DFT results

rev-vdW-DF2//r²SCAN+rVV10 run on HfCl4 adsorbed on bare tetragonal SrTiO3(001), TiO2-ended, coverage 0.83 per nm², intact (remark: not checked against measurements; the real surface's reconstruction is left out) finished: ΔE_ads (negative means binding) = -4.65 eV
PBEsol ΔSCF on r²SCAN+rVV10 geometries run on dehydrated a-SiO2 (strained, exposed Si sites, 1.4 free OH nm⁻²), Hf atom (in F2Hf; bonded to 2 F, and to 3 O of the surface) of reacted HfF4 (split into F2Hf (on O) and 2 × F (on Si)), surface coverage 0.69 nm⁻² (remark: not checked against measurements; one small patch, and a learned potential made the glass; the surface is metastable, as it has a lower form; other products may be lower; less sure for a transition metal in a compound) finished: Hf 4f7/2 BE shift from Hf with 4 bonded F neighbors in HfF4 vapor = -2.09 eV
r²SCAN on r²SCAN+rVV10 geometries run on bare C54-TiSi2(001), surface Si atom (bonded to H, 2 Si and 4 Ti; 0.1 Å above the adsorbate-free surface's top heavy atom) beside reacted SiH2(NHtBu)2 (split into C8H21N2Si (on Si and Ti) and H (on Si)), coverage 0.64 per nm² (remark: the thin slab distorts; the surface is metastable, as it has a lower form; other products may be lower) finished: ground-state q_Bader(Si) = 0.12 e, final-state Bader charge of Si, including the core-hole charge = -0.59 e
transition-state theory on RPBE with PBEsol's prefactor run on one adsorbed Rh atom at an A-type step (square microfacet) of Rh(111) with an alternating Rh–Sb step edge (remark: the same calculation in r2SCAN+rVV10 missed its lab check on barriers; the adatom is metastable, as it's lower once it enters or rearranges the surface; the added element's arrangement is assumed) finished: terrace hopping rate per path at 25 °C = 8.6e+09 s⁻¹, terrace hopping rate per path at 100 °C = 2.5e+10 s⁻¹, terrace hopping rate per path at 250 °C = 8.6e+10 s⁻¹
HSE06 ΔSCF on r²SCAN geometries run on amorphous In-Ga-Zn oxide (In:Ga:Zn = 5:1:6), Zn atom (neighbours O at 1.85, 1.96, 1.98 and 2.33 Å; nearest metal In at 2.70 Å; 2.7 Å from the defect) at an O vacancy (charge +2; the missing O was bonded to 3 In and 1 Zn; nearest metals In at 2.4 Å, In at 2.5 Å, Zn at 2.7 Å, In at 2.9 Å and Zn at 3.1 Å) (remark: not checked against measurements; a learned potential made the glass; without the cell's charged background, about 0.2 eV higher per unit of positive charge) finished: core-electron binding energy shift ΔCEBE of Zn 2p from the Zn mean in the defect-free film = 0.69 eV
binary-encounter-Bethe (BEB) theory on Hartree-Fock orbitals with an ωB97M-V threshold run on gaseous GaMe(dmae), name: (2-dimethylaminoethoxo)(methyl)gallium (remark: not checked against measurements) finished: peak value of the total electron ionisation cross-section Q_ion = 19.6 Å², E(σ_max) for electron-impact ionization = 79 eV
ωB97M-V//ωB97X-D3(BJ) run on gaseous VI3, name: vanadium triiodide (remark: spin-contaminated) finished: cation relaxation energy (E_relaxed − E_neutral geometry) = -0.15 eV
r²SCAN+rVV10 run on P21/c monoclinic ZrO2 with 6.25% Al and 6.25% Sc cation-site substitution and 3.12% compensating O-site vacancies, zero stress, one Zr28Al2Sc2O62 special quasirandom structure (SQS) finished: mean Born effective charge on Al atoms = 3.26 e, mean Born effective charge on Zr atoms = 5.22 e, mean Born effective charge on Sc atoms = 3.98 e, mean Born effective charge on O atoms = -2.59 e
ωB97M-V//ωB97X-D3(BJ) run on gas-phase dissociation SiF3(NH3)⁻ (in loosely held pieces) → SiF2(NH3)⁻ (as loosely held pieces) + F (remark: not checked against measurements) finished: 0 K dissociation energy = 6.65 eV
ωB97X-D3(BJ) run on gaseous SiHFCl⁻, singlet, anion of: chlorofluorosilyl radical finished: harmonic normal-mode frequency no. 1 of 6 counted from the lowest = 216 1/cm, harmonic normal-mode frequency no. 2 of 6 counted from the lowest = 380 1/cm, harmonic normal-mode frequency no. 3 of 6 counted from the lowest = 705 1/cm, harmonic normal-mode frequency no. 4 of 6 counted from the lowest = 750 1/cm, harmonic normal-mode frequency no. 5 of 6 counted from the lowest = 836 1/cm, harmonic normal-mode frequency no. 6 of 6 counted from the lowest = 1886 1/cm
r²SCAN+rVV10 run on exposed (111) plane of Hf0.5Zr0.5O2 in the polar orthorhombic Pca21 structure, polar axis c, with water at a chemical potential of -1.5 eV from a free molecule's energy at 0 K, lowest termination found, mean of both sides, with OH⁻ added on the polarization's positive face and H⁺ added on its negative one (remark: not checked against measurements) finished: water coverage = 1.1 H2O per nm²
HSE06-D3(BJ)//r²SCAN+rVV10 run on fluorinated (-111) facet of m-HfO2 carrying 18.3 F per square nanometre, reaction Hf(dmae)* + F* + Hdmae(g) → Hf(dmae)2* + HF(g) (dmae = 2-dimethylaminoethoxide) at a top Hf atom (originally bonded to already come out onto the surface, 6.3 Å from its site, and has 6 F), rebuilt surface structure, A_cell = 1.31 nm² (remark: not checked against measurements; includes a rearrangement of the surface; the last uptake includes an O atom's return to its site; the surface has many rebuilt forms, and lower ones may exist; the surface is metastable, as it has a lower form) finished: reaction energy for uptake of the ligand = -0.95 eV
HSE06 ΔSCF on r²SCAN+rVV10 geometries run on Si(100)-(2×1), with one OH and one H on each dimer, and every OH on the same side of the row, O atom (in OH; bonded to H, and to Si of the surface; donating an H bond to O) of reacted H2O2 (split into 2 × OH (on Si)), coverage 0.85 per nm² (remark: not checked against measurements; other products may be lower) finished: O 1s core-level shift (CLS) referenced to the O with H and O as bonded neighbors in isolated gas-phase H2O2 = -4.32 eV
r²SCAN+rVV10 run on H-containing amorphous SiBCN (8 at.% H, simulated as Si28B24N54C8H10), reaction B-C + H2O → B-OH + H-C of one molecule with one B-C bond, one reaction site chosen for its low-lying saddle point, scissile bond 1.59 Å, target B with a first shell of 2 N and 1 C, leaving C with 3 B and 1 Si at 99°, 116° and 126° to the scissile bond (remark: the glass is a bond-switching model; this glass's gap and easiest reactions may be those of defects) finished: computed Γ-point band gap of the cell before the molecule is introduced = 2.67 eV, computed Eg(Γ) of the cell in the reactant complex = 2.98 eV, computed E_LUMO − E_HOMO at Γ for the TS cell = 2.69 eV, computed Eg (supercell, Γ, product state) = 2.63 eV
a collision-limit estimate on PBE0-D3(BJ) with Lindemann falloff run on gas-phase reaction Al(CH3)Cl2 → AlCl2 + CH3 (remark: not checked against measurements) finished: log10 of the upper limit to the rate constant in s⁻¹ at 300 °C in 100 Pa of N2 = -13.2
HSE06 run on W-for-S substitution in a suspended 2H Janus WSSe monolayer (remark: such values missed their lab check) finished: ε(0/1-) − Ev = 1.83 eV, Ec − ε(0/1-) = 0.41 eV, CTL (0/-1) w.r.t. vacuum = -3.99 eV
ωB97M-V//ωB97X-D3(BJ) run on W(NH2)2⁺ → NH2⁺ + W(NH2) (gas phase) (remark: not checked against measurements; a ground state's spin is unsure) finished: 0 K dissociation energy = 8.48 eV
r²SCAN+rVV10 run on initially unmodified, bare monoclinic ZrO2(-111) in which 5.3 O per square nanometre have each given way to 2 Br, reaction O(surface) + Br2(g) → 2 Br(surface) + 1/2 O2(g), A = 1.33 nm² per surface cell (remark: not checked against measurements; a rebuilt layer, which a real surface needn't reach) finished: mean differential reaction energy over the range from zero to this coverage = 0.40 eV
transition-state theory on r²SCAN+rVV10 run on a-SiCN:H with 39 at.% H (modeled as Si36N22C28H54), reaction Si-C + NH3 → Si-NH2 + H-C of one molecule with one Si-C bond, attack on Si bonded to 1 N and 3 C, cleaving one 1.96 Å bond to C that carries 1 H and 3 Si, at 102°, 111° and 121° to that bond, site chosen for low TS energy (remark: not checked against measurements; the glass is a bond-switching model; no tunnelling or back reaction) finished: base-10 logarithm of the ZPE-inclusive rate prefactor in s⁻¹ at 900 °C = 11.4
RPBE//r²SCAN+rVV10 run on bulk crystalline NiCl2 in R-3m, etch reaction NiCl2(s) + CO(g) → NiCl2(CO)(g) (remark: only r2SCAN+rVV10 has a lab check's verdict; another spin state is close in energy) finished: net reaction energy per atom removed = 0.24 eV
r²SCAN on HSE06 geometries run on wurtzite GaN in P63mc, Ge on N's site, charge +1, spin 1, about C3v symmetry, nucleus: Ga with 3 N at 1.90 to 1.92 Å and 1 Ge at 2.35 Å, 2.35 Å from the atom with the most spin, mean of 3 alike finished: CQ(⁶⁹Ga) = 36.2 MHz, spin density integrated over the atom's Voronoi cell = 0.125 electrons
r²SCAN on r²SCAN+rVV10 geometries run on pristine RuAl(110), surface Ru atom (bonded to 6 Al and 4 Ru, and to Ga of the adsorbate; level with the adsorbate-free surface's top heavy atom; one of 2 alike) beside reacted GaEt3 (split into C2H5Ga (on Al and Ru) and 2 × C2H5 (on Ru)), surface coverage 1.00 nm⁻² (remark: other products may be lower) finished: ground-state q_Bader(Ru) = -1.88 e, final-state Bader charge of Ru, including the core-hole charge = -1.72 e, range (max − min) of Ru 3d5/2 shifts over like atoms in the initial-state approximation = 0.15 eV
rev-vdW-DF2//r²SCAN+rVV10 run on clean rutile TiO2(110) surface, reaction Ti(HCOO)* + HCOOH(g) → Ti(HCOO)2* + H* (on O) at a top Ti atom (originally bonded to 5 O), A = 1.15 nm² per surface cell (remark: not checked against measurements; a state may be metastable; sensitive to the slab's thickness) finished: reaction energy for uptake of the ligand = -0.63 eV
r²SCAN+rVV10 run on N dangling bond (backed by three Ga) near the interface of SiO2 on the polar faces of GaN, 0.8 Å into the GaN from interface 2, the N face, (000-1), of GaN against SiO2, total charge 0, reaction: N• + H2 → N-H + H (remark: one path at one site in one model; a higher saddle may be missing; not checked against measurements) finished: relative energy of the transition state (zero: separated neutral dangling bond and H2 gas molecule) = 0.49 eV